Simulation summary

CoGa3 (P42/mnm), at 600 K
functional: r²SCAN
remark: metallic, and in good metals electrons carry most of the heat; by r2SCAN, their part is 10 W/(m K) at 300 K; the lattice part leaves out scattering by electrons, so may be too high
κL along a in a single 100 nm grain: 1.2 W/(m K)
lattice thermal conductivity along the b axis within a single 100 nm grain: 1.2 W/(m K)
c-axis κph within one 100 nm crystallite: 0.81 W/(m K)

Al1 Ga1 Mg1 O4 (P4122), at 300 K
functional: r²SCAN
κL along a in a single 100 nm grain: 9.6 W/(m K)
lattice thermal conductivity along the b axis within a single 100 nm grain: 9.6 W/(m K)
c-axis κph within one 100 nm crystallite: 11 W/(m K)

BaMnSi2S6 (C2/c), at 600 K
functional: r²SCAN
κL along a in a single 100 nm grain: 0.68 W/(m K)
lattice thermal conductivity along the b axis within a single 100 nm grain: 0.58 W/(m K)
c-axis κph within one 100 nm crystallite: 1.0 W/(m K)

Ba1 O6 Ru1 Te1 (P312), at 300 K
functional: r²SCAN
κL along a in a single 100 nm grain: 4.9 W/(m K)
lattice thermal conductivity along the b axis within a single 100 nm grain: 4.9 W/(m K)
c-axis κph within one 100 nm crystallite: 2.2 W/(m K)